Calculated properties

Ru (No. 194), Ta_Ru defect, periodic simulation cell of 96 sites; r2SCAN; intermediate principal value of the double-force tensor: 8.0 eV; maximum principal value of the elastic dipole P_ij: 10.4 eV